{"formula": "amorphous Si3N4 with 4.3 NH2 and 4.3 NH per nm²", "case": "C atom (in C7H6O; bonded to 3 C) of reacted benzaldehyde (inserted into a surface Si-N bond), coverage 0.86 per nm²", "xc": "HSE06 ΔSCF on r2SCAN+rVV10 geometries", "remark": "not checked against measurements; one small patch, and a learned potential made the glass; the surface is metastable, as it has a lower form; other products may be lower", "core-level C 1s binding-energy shift (relative to C bonded to 3 C in gaseous benzaldehyde) [eV]": -1.21}
{"formula": "amorphous oxide with a metal composition of In:Ga:Zn = 1:2:1", "case": "Ga atom (bonded to 4 O at 1.80 to 1.91 Å), defect-free, melt-quenched sample 2", "xc": "r2SCAN with semicore states", "remark": "such values missed their lab check; a learned potential made the glass", "quadrupole coupling C_Q of ⁷¹Ga [MHz]": 22.6}
{"formula": "clean (0001) facet of Ru", "case": "reaction AlMe2(OiPr) → AlMe(OiPr)* + Me* (AlMe2(OiPr) = isopropoxodimethylaluminium) at a full inhibitor layer of acetylacetone (enol) (bound by Hacac → C5H7O2* + ½ H2; 2.5 per nm²), less one molecule per cell,, in-plane cell area 1.57 nm², pressure of the gas 10 Pa", "xc": "transition-state theory on optB88-vdW//r2SCAN+rVV10", "remark": "not checked against measurements; other bonds change too; with estimated vibrations", "log10 of the reverse rate constant in s⁻¹ (250 °C)": 0.8}
{"formula": "cubic (B1) Al₀.₇₅Sc₀.₂₅N with 18.8% Be on the cation sublattice and 6.25% compensating vacancies on the N sublattice", "case": "unstressed, disorder represented by a single Al₂₇Sc₁₂Be₉N₄₅ quasirandom cell", "xc": "r2SCAN+rVV10", "mean Bader charge of Al [e]": 2.52, "mean Bader charge of Sc [e]": 1.87, "mean Bader charge of Be [e]": 1.72, "mean Bader charge of N [e]": -2.36}
{"formula": "Al(CH₃)/RhAl(110), Al/Rh-terminated surface", "case": "1.01 nm² surface supercell", "xc": "optB88-vdW//rev-vdW-DF2", "remark": "not checked against measurements", "mean formation energy per adsorbate (8.9 per nm², against Al(s), CH4(g) and H2(g)) [eV]": -0.48}
{"formula": "aqueous conversion of [RuO2F(OH)(H2O)] (trigonal bipyramidal, triplet) to [RuO2F(OH)(H2O)] (trigonal bipyramidal, singlet)", "xc": "r2SCAN-D4/SMD//B3LYP-D4 with no outer waters", "remark": "not checked against measurements", "standard Gibbs energy change at 25 °C [kJ/mol]": 7.0}
{"formula": "pair of neutral Ne and Y atoms in vacuum", "case": "energy: CM frame, scattering: classical, potential: repulsive part, state: lowest found", "xc": "scalar-relativistic CCSD(T)", "remark": "not checked against measurements; less sure, as one determinant describes the pair poorly", "momentum-transfer cross section (at 100 eV) [Å²]": 3.13, "momentum-transfer cross section (at 300 eV) [Å²]": 1.78, "momentum-transfer cross section (at 1000 eV) [Å²]": 0.892, "momentum-transfer cross section (at 3000 eV) [Å²]": 0.403}
{"formula": "gaseous Si(OMe)2(OEt)", "case": "name: ethoxodimethoxosilicon", "xc": "ωB97M-V//ωB97X-D3(BJ)", "change in the cation's energy on relaxing from the neutral's geometry [eV]": -1.64, "change in the anion's energy on relaxing from the neutral's geometry [eV]": -0.90}
{"formula": "clean (110) facet of W", "case": "reaction [C4H7O]* + Mo(NtBu)2(NMe2)2 → NMe2* + [C4H7O]Mo(NtBu)2(NMe2)* (Mo(NtBu)2(NMe2)2 = bis(tert-butylimido)bis(dimethylamido)molybdenum) at a full inhibitor layer of butanal (bound by butanal → C4H7O* + ½ H2; 4.0 per nm²), 1.48 nm² surface unit cell", "xc": "r2SCAN+rVV10", "remark": "not checked against measurements", "reaction energy (from the separated reactants to the adsorbed products) [eV]": 1.39}
{"formula": "gaseous S2F2", "case": "name: disulfur difluoride", "xc": "binary-encounter-Bethe (BEB) theory on Hartree-Fock orbitals with an ωB97M-V threshold", "remark": "not checked against measurements", "total electron-impact ionization cross section at 12 eV [Å²]": 0.131, "total electron-impact ionization cross section at 15 eV [Å²]": 0.782, "total electron-impact ionization cross section at 20 eV [Å²]": 1.98, "total electron-impact ionization cross section at 30 eV [Å²]": 4.34, "total electron-impact ionization cross section at 50 eV [Å²]": 6.65, "total electron-impact ionization cross section at 70 eV [Å²]": 7.40}
{"formula": "GaAs (gallium(III) arsenide)", "sg": "F-43m, #216", "case": "ordered alloy with phosphorus at a site fraction x = 1/4 on the arsenic sublattice, P-43m Ga₄As₃P cell, zero net charge, [111] tensile loading, transverse and shear stresses relaxed", "xc": "DFT-r2SCAN", "transverse strain (perpendicular to the load and to [1-10], at 1% tensile strain) [%]": -0.2, "transverse strain (perpendicular to the load and to [1-10], at 2.5% tensile strain) [%]": -0.4, "transverse strain (perpendicular to the load and to [1-10], at 5% tensile strain) [%]": -0.8, "transverse strain (perpendicular to the load and to [1-10], at 7.5% tensile strain) [%]": -1.0, "transverse strain (perpendicular to the load and to [1-10], at 10% tensile strain) [%]": -1.2, "transverse strain (perpendicular to the load and to [1-10], at 12.5% tensile strain) [%]": -1.3}
{"formula": "orthorhombic Au₃Rb₂", "sg": "Immm, #71", "case": "r²SCAN geometry, a < b < c setting", "xc": "LAK + Boltzmann transport with a constant mean free path", "remark": "the same calculation in r2SCAN missed its lab check; so anisotropic that a polycrystal's value can lie far from the mean", "ordinary weak-field Hall coefficient at 295 K (negative if electron-like) (field along a) [×10⁻¹⁰ m³/C]": -6.81, "ordinary weak-field Hall coefficient at 295 K (negative if electron-like) (field along b) [×10⁻¹⁰ m³/C]": -7.17, "ordinary weak-field Hall coefficient at 295 K (negative if electron-like) (field along c) [×10⁻¹⁰ m³/C]": 1.01, "ordinary weak-field Hall coefficient at 295 K (negative if electron-like) (averaged over directions) [×10⁻¹⁰ m³/C]": -4.33}
{"formula": "the gas-phase dissociation CHClBr⁺ → CHBr + Cl⁺", "xc": "ωB97M-V//ωB97X-D3(BJ)", "remark": "not checked against measurements; a ground state's spin is unsure", "dissociation energy at 0 K [eV]": 8.52}
{"formula": "CO₂ adsorbed on a bare NiAl(110) slab", "case": "molecular adsorption, coverage 1.08 nm⁻²", "xc": "rev-vdW-DF2", "remark": "at best metastable, as a reacted form is lower in r2SCAN+rVV10", "shortest bond from adsorbate C to surface Ni [Å]": 1.91}
{"formula": "gas-phase reaction Ga(vinyl)3 → GaH(vinyl)2 + C2H2", "xc": "r2SCAN-D4//PBE0-D3(BJ)", "remark": "not checked against measurements", "activation enthalpy at 298 K (one step) [kJ/mol]": 208.0}
{"formula": "amorphous ternary oxide containing indium and zinc in a mole ratio of 2 to 1", "case": "O atom (bonded to 4 In at 2.16 to 2.41 Å), defect-free, melt-quenched sample 2", "xc": "LAK on r2SCAN geometries", "remark": "such values missed their lab check; a learned potential made the glass; the sign means little, as η is near 1", "quadrupole coupling C_Q of ¹⁷O [MHz]": 2.04}
{"formula": "H-covered (0001) surface of GaN", "case": "reaction GaH(g) → GaH* (adsorption of a growth species), H adatoms at 0.75 per surface atom, 1.05 nm² cell", "xc": "r2SCAN+rVV10", "remark": "not checked against measurements", "adsorption energy (negative if bound) [eV]": -2.51}
{"formula": "polar orthorhombic Hf₀.₅Zr₀.₅O₂ whose cation sites are 12.5% Y and 6.25% Ce, with 3.12% of the O sites vacant to compensate", "case": "unstressed, disorder represented by a single Hf₁₃Zr₁₃Y₄Ce₂O₆₂ quasirandom cell", "xc": "DFT-HSE06", "remark": "not checked against measurements; the polar phase is strongly distorted; a more distorted form of the stress-free polar phase is lower", "mean optical permittivity": 4.48}
{"formula": "aqueous oxidation of the Si-Si bond of Si(SiH3)2(OH)-SiH3 (a cluster model of silicon) by H2O2 with F⁻", "case": "3 additional explicit water molecules, 1 M preassociated etchant, stepwise oxidation", "xc": "ωB97M-V/C-PCM//B3LYP-D4", "remark": "this method missed its lab check; the change with temperature is unreliable", "log10 of the Eyring rate per bond in s⁻¹ (80 °C, 1 mol/L of preassociated etchant)": 1.2}
{"formula": "amorphous SiCN:H with a hydrogen content of 39 at.% (simulation cell Si₃₆N₂₂C₂₈H₅₄)", "case": "one Xe atom, at the bottleneck of one simulation cell, in a ring of 12 Si, 5 C and 7 N atoms, centered 1.47 Å from the nearest atom of the unperturbed glass, shortest contact Xe–H 2.54 Å", "xc": "r2SCAN+rVV10", "remark": "not checked against measurements; the glass is a bond-switching model", "barrier to permeation (highest point of the easiest path through the glass, relative to the free gas) [eV]": 3.11, "barrier to diffusion (highest point of the easiest path through the glass, relative to the lowest site) [eV]": 3.50, "zero-point correction to the barrier to permeation [eV]": 0.02}
{"formula": "clean (110) facet of Mo", "case": "CF3C2H4SH adsorbed, 1.12 nm² surface unit cell", "xc": "r2SCAN+rVV10", "shortest distance from the molecule's S to the surface's Mo [Å]": 2.43, "net Bader charge of the adsorbed molecule [e]": -0.24}
{"formula": "cassiterite (stannic oxide)", "case": "In dopant on a Sn site (In_Sn), q = -1, defect density 1×10²⁰ cm⁻³, without phonon-carrier scattering, orientational average", "xc": "r2SCAN + T-matrix and Boltzmann transport", "remark": "this method missed its lab check on dopants that give free carriers; the defect's scattering is probably a little low", "lattice thermal conductivity at 300 K (with only the defect's force-constant change) [W/(m K)]": 43.8}
{"formula": "an isolated pair of neutral Sr and Re atoms", "case": "lowest electronic state found, relative to the separate atoms", "xc": "scalar-relativistic r2SCAN", "remark": "not checked against measurements; lacks spin-orbit coupling, which matters here", "interaction energy (1.8 Å apart) [eV]": 5.428, "interaction energy (2 Å apart) [eV]": 1.573, "interaction energy (2.2 Å apart) [eV]": 0.080, "interaction energy (2.4 Å apart) [eV]": -0.498, "interaction energy (2.6 Å apart) [eV]": -0.609}
{"formula": "gas-phase DEA channel Ni(CO)₄ + e⁻ → Ni(CO)₃⁻ + CO", "xc": "ωB97M-V//ωB97X-D3(BJ)", "remark": "not checked against measurements; the double hybrid and the other functionals disagree", "thermochemical threshold energy at 0 K [eV]": 0.09}
{"formula": "aqueous oxidation of the Si-B bond of Si(OH)3-BH3⁻ (a cluster model of boron-doped silicon) by H2O2", "case": "one-step oxidation, [etchant] = 1 M, 3 extra explicit H2O", "xc": "DLPNO-CCSD(T)/CBS//B3LYP-D4 plus ωB97M-V/SMD solvation", "remark": "this method missed its lab check", "Gibbs energy of the reactant complex relative to the separated reactants (25 °C) [kJ/mol]": 22.2, "Gibbs energy of the transition state relative to the separated reactants (Si-O forms, B-O forms, Si-B breaks, O-O breaks and H transfer, 25 °C) [kJ/mol]": 121.1, "Gibbs energy of the product complex relative to the separated reactants (25 °C) [kJ/mol]": -486.1}
{"formula": "6-atom Al cluster on the Pt(111) surface", "case": "lowest-energy isomer identified, without surface reaction", "xc": "RPBE", "remark": "the same calculation in r2SCAN+rVV10 missed its lab check; rests on an intact structure that is metastable against reacting with the surface", "binding energy per atom against isolated adatoms (positive if bound) [eV]": -0.14, "energy to detach one atom as an isolated adatom [eV]": -0.27, "energy per atom relative to the bulk metal [eV]": -1.12, "binding energy per atom against free atoms (positive if bound) [eV]": 4.28, "energy to split into adsorbed clusters of 3 and 3 atoms [eV]": -0.45}
{"formula": "wz-AlN:Mg,Zr with 4.17% Mg and 4.17% Zr as percentages of all cation sites", "case": "unstressed, disorder represented by a single Al₄₄Mg₂Zr₂N₄₈ quasirandom cell", "xc": "DFT (LDA)", "longitudinal sound speed along c at open circuit [km/s]": 10.27}
{"formula": "sulfur-alloyed rutile TiO₂ containing 1 S in place of O per 8 formula units", "case": "stress-free, space group Cm, the ideal rutile cell's axes a ≤ b, single domain at 0 K and fixed strain", "xc": "r2SCAN+rVV10 with PBEsol's Born charges and ε∞", "remark": "this method missed its lab check; the cell is polar, so this may be a frozen ferroelectric's response; undoped rutile TiO2 comes out much too soft", "mean static permittivity": 79.8, "static permittivity along a": 69.2, "static permittivity along b": 66.5, "static permittivity along c": 104}
{"formula": "amorphous HfO₂ film surface with an areal OH density of 6.7/nm²", "case": "reaction MoCl5 → MoCl4* + Cl* at a full inhibitor layer of bis(dimethylamino)dimethylsilane (bound by SiMe2(NMe2)2 + H* → SiC4H12N* + C2H7N; 1.7 per nm²), in-plane cell area 1.19 nm², pressure of the gas 10 Pa", "xc": "transition-state theory on r2SCAN+rVV10", "remark": "not checked against measurements; a higher saddle may lie on the way; an unconfirmed saddle; one patch of a glass that a learned potential made; with estimated vibrations", "Arrhenius activation energy of the reaction from the adsorbed state (400 °C) [eV]": 0.30, "log10 of the prefactor of the reaction from the adsorbed state in s⁻¹ (400 °C)": 11.2, "log10 of the rate constant of the reaction from the adsorbed state in s⁻¹ (400 °C)": 8.9, "log10 of the forward rate per site in s⁻¹, ignoring the reverse reaction (400 °C)": 1.3}
{"formula": "4H-silicon carbide", "sg": "P6₃mc, #186", "case": "complex formed by a P dopant on a Si site and a B dopant on a C site (P_Si–B_C), 4H polytype, charge 0, on the C site with 4 Si at 1.89 Å and the Si site with 4 C at 1.88 to 1.89 Å, atom: B with 1 P at 1.85 Å and 3 Si at 1.94 Å, part of the defect", "xc": "PBEsol ΔSCF on r2SCAN geometries", "remark": "such values missed their lab check, which had only other elements", "core-level B 1s binding-energy shift (relative to B on Si's site at charge -1) [eV]": -2.55}
{"formula": "elementary step NiI₂* → NiI* + I* on the Ni-terminated (100) surface of δ-Ni₂Si (axes b < a < c)", "xc": "rev-vdW-DF2", "remark": "this method puts whole depositions too far uphill", "reaction energy (each species adsorbed separately) [eV]": -0.30}
{"formula": "native oxide of tungsten, modeled as amorphous WO₃ with 4.1 OH per nm²", "case": "MoO2Cl2 adsorbed on a full inhibitor layer of bis(dimethylamino)dimethylsilane (bound by SiMe2(NMe2)2 + 2 H* → SiC4H13N* + C2H7N; 2.0 per nm²), less one molecule per cell,, in-plane cell area 1.46 nm², pressure of the gas 10 Pa", "xc": "transition-state theory on r2SCAN+rVV10", "remark": "not checked against measurements; one patch of a glass that a learned potential made; with estimated vibrations", "log10 of the equilibrium fractional coverage by the intact molecule, ignoring reactions (400 °C)": -3.3}